Simulation summary

According to r²SCAN, the 90° Shockley partial on (0001) in zinc(II) oxide (ZnO) in P6$_{3}$mc (1/3⟨1-100⟩(0001) slip system, line direction ξ = ⟨11-20⟩, lowest-energy core of those found, dipole supercell with cores 15 Å apart) (remark: not checked against measurements; the cell has little or no gap, so it may not be converged) has a shortest Zn-O bond (at the O core) of 1.84 Å and a longest Zn-O bond (at the O core) of 2.16 Å.